crystal	symmetry	system	method	remark	result
AlI_ads on copper (111)	-	-	detailed balance with unit sticking on optB88-vdW//rev-vdW-DF2	the same calculation in rev-vdW-DF2 missed its lab check on binding energies	log10 of the desorption rate constant in s⁻¹ (200 °C) -6.5; log10 of the desorption rate constant in s⁻¹ (300 °C) -2.6; log10 of the desorption rate constant in s⁻¹ (400 °C) 0.1
hydrogenated amorphous carbon (a-C:H) with 36% H (modelled as C96H54)	-	one NH3 molecule, at one cell's lowest site, centred 2.12 Å from the nearest atom of the undisturbed glass, closest contact H to C 2.11 Å	r2SCAN on r2SCAN+rVV10 geometries	not checked against measurements; the glass is a bond-switching model; for the intact gas, which may also react with the glass	solution energy (from the free gas, negative if bound) 0.21 eV
gaseous HfCl4(SMe2)	-	name: tetrachloro(dimethyl sulfide)hafnium	binary-encounter-Bethe (BEB) theory on Hartree-Fock orbitals with an ωB97M-V threshold	not checked against measurements; Hartree-Fock's electronic state may differ from DFT's	peak total electron-impact ionization cross section 24.2 Å²; electron energy at the peak of the ionization cross section 72 eV
lithium vacancy on the (110) surface of AuCu3-type Al3Li with mixed Al/Li termination	-	top atoms shifted to the lowest form found in the cut's own cell	PBEsol	not checked against measurements; this form of the face wouldn't be stable in equilibrium	effective formation energy (against the bulk, stoichiometric crystal at 300 °C) 0.58 eV
amorphous In-Ga-Zn-O (In:Ga:Zn = 3:2:1)	-	O atom (neighbours Ga at 1.80 Å (which has 4 O), Ga at 1.84 Å (3 O), Zn at 1.97 Å (4 O); 3.05 Å from the defect) at an O vacancy (charge +1; the missing O was bonded to 1 In, 1 Ga and 1 Zn; nearest metals Ga at 1.9 Å, Zn at 2.5 Å, In at 2.6 Å, In at 3.1 Å and Ga at 3.4 Å)	HSE06 on r2SCAN geometries	a learned potential made the glass; it may ionize in a larger cell; this form is never the stable one in HSE06	net s spin on the atom (in its PAW sphere) 0.005 electrons; net p spin on the atom (in its PAW sphere) 0.038 electrons
4H-SiC	P63mc	Cr on Si's site, on the 2b site with 4 C neighbours at a mean 1.89 Å, with the pure elements as reservoirs	r2SCAN with HSE06 band edges	not checked against measurements	formation energy with Fermi level in mid gap 2.39 eV; most stable charge with Fermi level in mid gap 0.00 e
gas-phase dissociative electron attachment e⁻ + MeSO3H → CH2SO2OH⁻ + H	-	parent molecule: methanesulfonic acid	B2GP-PLYP-D3(BJ)//ωB97X-D3(BJ)	not checked against measurements	thermochemical threshold energy at 0 K 2.06 eV
InGaZnO4 in the amorphous state	-	O atom (bonded to 4 Zn; 3.76 Å from the defect) at interstitial H (charge +1; as a hydroxyl; nearest metals Zn at 2.4 Å, In at 2.7 Å, In at 2.9 Å, Zn at 2.9 Å and In at 2.9 Å)	HSE06 on r2SCAN geometries	such values missed their lab check; a learned potential made the glass; includes a lasting rearrangement of the glass	quadrupole coupling C_Q of ¹⁷O 5.21 MHz